Calculated properties

monoclinic ordered Mg$_{0.5}$Zn$_{0.5}$O in Cm, neutral oxygen vacancy defect (v$_\text{O}$) (site 5 of 6), 24 atoms per supercell, pure elements as reference by SevenNet-l3i5+D3(BJ) (machine-learned potential) -> E$_{form}$ 4.66 eV
trigonal ordered Hf$_{0.5}$Zr$_{0.5}$Se$_2$ in P$\bar{3}$m1, antimony on the selenium site (Sb$_\text{Se}$) (next to 3 Hf), sublattice concentration 1/16 by PBE0 -> calculated electronic gap between occupied and empty levels 0.000 eV
WMoSe3Te, sheet by GGA-PBEsol -> calculated E$_{gap}$ 1.44 eV
α-Sn(110) surface, 11.8 Å thick hydrogen-passivated film by r²SCAN+SOC -> calculated lowest direct band-gap energy E$_{dir}$ 0.282 eV [expt.: bulk Sn (α (gray tin), Fd-3m): band gap = 0.0 eV (zero-gap)]